Simulation summary

TaNb₂W₅ (Amm2, No. 38) / PET-MAD-S 1.6 (machine-learned potential) / isotropic shear modulus μ (Hill approximation) 82.24 GPa / VRH Young's modulus 215.4 GPa / max. Γ phonon freq. (computed cell) 232.7 1/cm / energy relative to the I4/mmm ordering -1.496 meV atom⁻¹ / Hill-averaged Poisson ratio 0.309 / longitudinal acoustic velocity (polycrystalline average) 4.317 km/s
CaWMnP₂ (I4̄m2, No. 119) / PET-OMat-S (machine-learned potential) (remark: doubtful: it relaxed to a cell whose proportions differ from the given one's by over 8%) / isotropic shear modulus μ (Hill approximation) 23.84 GPa / VRH Young's modulus 63.73 GPa / C11 105.8 GPa / C12 88.87 GPa / C13 56.12 GPa / C33 55.67 GPa
LiCuAlGaSe₄ (Aem2, No. 39) / PET-OMAD-S (machine-learned potential) / isotropic shear modulus μ (Hill approximation) 21.94 GPa / VRH Young's modulus 57.89 GPa / max. Γ phonon freq. (computed cell) 387.4 1/cm / energy relative to the I4̄ ordering -1.255 meV atom⁻¹ / Hill-averaged Poisson ratio 0.319 / longitudinal acoustic velocity (polycrystalline average) 4.250 km/s
NaCuSe (P6₃/mmc, No. 194) / PET-OMAD-S (machine-learned potential) / isotropic shear modulus μ (Hill approximation) 21.85 GPa / VRH Young's modulus 55.80 GPa / C11 122.9 GPa / C12 58.34 GPa / C13 15.40 GPa / C33 36.97 GPa